Calculated properties

LAK on r²SCAN geometries gives an O atom (bonded to 1 In, 1 Ga and 2 Zn; 2.75 Å from the defect) at interstitial H (charge +1; as a hydroxyl; nearest metals Ga at 2.3 Å, Ga at 2.7 Å, In at 2.8 Å, Zn at 2.9 Å and In at 3.0 Å) in amorphous phase of InGaZnO4 (3 K/ps quench) (remark: such values missed their lab check; a learned potential made the glass; includes a lasting rearrangement of the glass) a nuclear quadrupole coupling constant C_Q of ¹⁷O of 3.47 MHz.